r2SCAN gives MgCdSe2 (R3m) (-1% biaxial strain in the (10-10) plane) (remark: without LO-TO splitting) a top optical phonon of 285 cm⁻¹.